Simulation summary

hexagonal WS2(0001) on rhombohedral SrNiF6(11-20) / r²SCAN+rVV10 / work of separation 0.37 J/m² / shortest distance across 2.83 Å / interface dipole -2.17 eV